Zr on Hf's site next to a vacancy of Hf in HfO2 in Pca21 was studied in HSE06 (remark: the host may rearrange around Zr_Hf–v_Hf(-1); Zr_Hf–v_Hf can rearrange into a lower defect), where its M$_{tot}$ (q = -1) equals 1 Bohr magnetons.
m-Ni$_{4}$B$_{3}$(110) surface (B termination above B and 2 Ni) was studied in r2SCAN, where its direction-averaged surface stress (tensile positive) equals 4.2 N/m.
The (101) surface of Ca5SnTe6 in C2/m (ending in Ca3SnTe4 (out of Ca5SnTe6) over Ca5SnTe6, from the bulk band edges) was studied in r²SCAN+rVV10, where its electron affinity equals 2.89 eV.
Within r2SCAN, LuCo$_{2}$Ge$_{2}$(103) surface in I4/mmm (Co termination above Ge) is found to have a WF of 4.38 eV.
N on O's site in CaZr(SO4)3 in R3c (site 18b at 0.19 0.45 0.32, in the growth that favours it most) was studied in r²SCAN with HSE06 band edges, where its charge-state +1 formation energy (E$_{F}$ at the VB maximum) equals 2.46 eV, its charge-state 0 formation energy (E$_{F}$ at the VB maximum) equals 3.73 eV and its charge-state -1 formation energy (E$_{F}$ at the VB maximum) equals 6.17 eV.
Magnesium at the aluminum position in AgCd$_{2}$AlTe$_{4}$ in I$\bar{4}$2m was studied in r²SCAN+rVV10 with HSE06 band edges, where its (0/1−) thermodynamic transition level above the valence band edge equals 0.07 eV and its (0/1−) thermodynamic transition level below the conduction band edge equals 1.76 eV.
BaMoOF$_{4}$(001) surface in Pbcm (a half layer of O termination above F) was studied in r²SCAN+U, where its calculated surface gap equals 1.23 eV.
Within r2SCAN, CsCl-type LaHg(111) surface (Hg termination above La) is found to have a WF of 3.47 eV.
Within HSE06, Ag$_{2}$SiO$_{3}$(001) surface in P2$_{1}$2$_{1}$2$_{1}$ (Ag termination above O, from the bulk band edges) is found to have an electron affinity of 3.88 eV.
Within HSE06, SrSnSiO$_{5}$(100) surface in C2/c (O termination above O and SrSnSiO, from the bulk band edges) is found to have an IP of 7.69 eV.
YbPdGa(001) surface in Pnma (Yb termination above Pd) was studied in r2SCAN, where its γ$_{surf}$ equals 1.31 J m⁻².
Within HSE06, aluminum at the zinc position in ordered Mg$_{0.5}$Cd$_{0.25}$Zn$_{0.25}$Se in I$\bar{4}$2m is found to have a (1+/0) thermodynamic transition level above the valence band edge of 2.68 eV and a (1+/0) thermodynamic transition level below the conduction band edge of 0.04 eV.
Within HSE06, a native aluminum interstitial in MgAl$_{2}$O$_{4}$ in Cmcm is found to have a (3+/1+) thermodynamic transition level above the valence band edge of 4.82 eV and a (3+/1+) thermodynamic transition level below the conduction band edge of 2.30 eV.
Within r²SCAN on a learned potential's paths, vacancy-mediated boron self-diffusion in NbNiB in Cmcm (path: the easiest that leads in all three directions) is found to have an E$_{m}$ (3D) of 4.72 eV.
Within r²SCAN with HSE06 band edges, a lithium-site vacancy in Li$_{3}$AlN$_{2}$ in Ia$\bar{3}$ (in the growth that favours it most) (remark: further charges may be stable) is found to have a charge-state 0 formation energy (E$_{F}$ at the VB maximum) of 2.03 eV and a charge-state -1 formation energy (E$_{F}$ at the VB maximum) of 2.95 eV.
SnVO4 in Cmmm was studied in r²SCAN+U, where its magnetization M equals 0.17 μB per atom.
Within r2SCAN, Rb$_{3}$Ta(O$_{2}$)$_{4}$(101) surface in I$\bar{4}$2m (a half layer of Rb termination above O) is found to have a perpendicular relaxation of the outermost rubidium atoms away from the slab's central plane of -0.29 Å.
The (0001) surface of EuMn2As2 in P-3m1 (ending in Mn over As and Eu) was studied in r2SCAN, where its WF equals 3.26 eV.
A dilute Cu solute in Ru3IrO8 in Immm was studied in r2SCAN (remark: it replaces Ir; with a chemical potential of -0.73 eV for the replaced atom), where its ΔH$_{sol}$ (elemental solute reference) equals 0.38 eV.
Within r2SCAN, a chemically disordered alloy of Ti$_{3.667}$V$_{1.333}$Se$_{4}$ in I4/m is found to have a cell volume per atom of 18.1 Å³/atom.
Within HSE06, Si on As's site in cubic BAs in F-43m is found to have a M$_{tot}$ (q = -1) of 0 Bohr magnetons.
Heusler Ni$_{2}$TiGa(100) surface (a half layer of Ni termination above TiGa) was studied in r2SCAN, where its direction-averaged surface stress (tensile positive) equals 2.5 N/m.
An oxygen-site vacancy in BaTi$_{4}$O$_{9}$ in Pmmn (site 4e at 0.25 0.6 0.94) was studied in r²SCAN with HSE06 band edges (remark: further charges may be stable), where its emission linewidth at 300 K for hole capture by the +1 charge state equals 0.69 eV.
Dilute titanium at the tantalum position in epsilon-TaN in P$\bar{6}$2m was studied in r2SCAN, where its heat of solution ΔH$_{sol}$ at the solubility limit equals -0.22 eV and its volume difference relative to the pure host equals -2.3 Å³ per solute atom.
Within r²SCAN+U, K$_{4}$Fe$_{2}$O$_{5}$(010) surface in P2$_{1}$/c (O termination above O and KFe) is found to have a position of filled surface states above the valence band edge of 0.39 eV, an unoccupied surface-state position below the conduction band edge of 1.74 eV and a direction-averaged surface stress (tensile positive) of 0.3 N/m.
Within r²SCAN with HSE06 band edges, a native oxygen interstitial in Dy$_{2}$OS$_{2}$ in Pnma (remark: further charges may be stable; 4f levels left out) is found to have a (0/2−) thermodynamic transition level above the valence band edge of 2.10 eV and a (0/2−) thermodynamic transition level below the conduction band edge of 1.03 eV.
CaMgP$_{2}$O$_{7}$(101) surface in P$\bar{1}$ (2 O termination above Mg, from the bulk band edges) was studied in r2SCAN, where its electron affinity equals 1.76 eV.
TeSe(011) surface in P1 (a half layer of Te termination above Se) was studied in r²SCAN+rVV10, where its avg. surface energy γ$_{s}$ equals 0.27 J m⁻² and its half the trace of the mean surface stress tensor (tensile positive) equals 0.4 N/m.
Within r2SCAN, a chemically disordered alloy of Cu$_{2}$Cd$_{0.75}$Fe$_{0.25}$GeSe$_{4}$ in I$\bar{4}$2m is found to have a cell volume per atom of 22.7 Å³/atom.
Within HSE06, a beryllium–carbon defect pair (Be$_{\mathrm{Al}}$–C$_{\mathrm{N}}$) in wurtzite AlN in P6$_{3}$mc (remark: Be_Al–C_N(+6) can rearrange into a lower defect; Be_Al–C_N(+6) may not be converged; Be_Al–C_N(+4) may not be converged) is found to have a (6+/4+) thermodynamic transition level above the valence band edge of 0.12 eV and a (6+/4+) thermodynamic transition level below the conduction band edge of 5.48 eV.
A neutral B vacancy in Ca3Si9B36C in R3m (site 9b at 0.24 0.76 0.44, B-rich) was studied in r2SCAN, where its formation energy E$_{f}$ equals 3.35 eV.
Within r²SCAN with HSE06 band edges, zirconium at the lanthanum position in La$_{2}$ZnPtO$_{6}$ in P2$_{1}$/c (in the growth that favours it most) is found to have a defect formation enthalpy with the Fermi energy at midgap of 1.83 eV.